[HSE06+D3(BJ)] octafluoronaphthalene (C₁₀F₈) (remark: doubtful: it includes the strain energy of another functional's geometry): formation energy = -0.77 eV/atom
[GGA-PBEsol] Hg₈S₃O₂SeTe₂ [Pmm2] (remark: doubtful): extinction coefficient at 589 nm = 1.156
[rVV10] Pd₃TaTeSe₇ [Pm], +1.2% axial strain in the [001] direction: volume = 23.0 Å³/atom
[GGA-PBEsol] Cu3InS6 [Cmmm]: lattice constant a = 8.952 Å, lattice constant b = 10.62 Å, lattice constant c = 3.741 Å, density = 4.651 g/cm³, mean distance to the nearest neighbour = 2.320 Å
[r²SCAN] Sc₃AlIn₂F₁₄ [Imm2]: volume = 13.6 Å³/atom
[GGA-PBEsol] Mo₂TaV₃C₄ [P3̄m1]: lowest optical phonon at the zone centre (negative if imaginary) = -82.00 cm⁻¹
[TASK] Al₄NPAs₂ [P4̄m2]: mean electron effective mass = 0.26 m_e
[GGA-PBEsol] Ru₃Pt₂PdNi₆ [Pmm2]: density of states within about 0.4 eV of the Fermi level = 1.683 states/eV per atom